Simulation summary

We ran r²SCAN+SOC on monoclinic (NS2)(AsF6) (space group No. 12) and found that its valence-band spin splitting is 0.00 meV, its spin-splitting coefficient α_VB is 0.00 eV Å, its conduction-band spin splitting is 0.00 meV and its spin-splitting coefficient α_CB is 0.00 eV Å.
When tetragonal NaSr2 (space group No. 139) is calculated with r2SCAN meta-GGA, the first-neighbor distance r(Na–Sr) is 3.92 Å.
When tetragonal BaPr2FeS5 (space group No. 140) is calculated with r2SCAN meta-GGA (remark: 4f levels left out; 4f moments left out), the rate of change of the band gap with pressure is 3.6 meV/GPa, the calculated band-gap deformation potential dE_g/d ln V is -0.24 eV, the calculated logarithmic volume derivative of the minimum direct bandgap is -0.26 eV, the d ln M/d ln V is 0.01 and the modulus of hydrostatic compression is 65.3 GPa.
We ran r²SCAN+rVV10 shifted to the HSE06 gap on BaTeS3 (space group Pnma) and found that its static refractive index n(0) is 2.53, its electronic contribution to the dielectric constant is 6.39, its index of refraction at 589 nm is 2.75, its long-wavelength birefringence is 0.188, its Δn(589 nm) is 0.252 and its Abbe's number is 7.8.